compound & symmetry & system & method & theoretical highest occupied to lowest unoccupied eigenvalue gap [eV] \\
\hline
Y2Sc3In2N7 & I4mm & substitutional O on the N site (next to 5 Sc and 1 Y), 7.14% O & HSE06 & 0.000 \\